Mg6MnO8 (Fm-3m) / DFT-PBEsol / net spin moment: 0.2 μ_B/atom
CoNiSi (F-43m) / revPBE / net spin moment: 0.5 μ_B/atom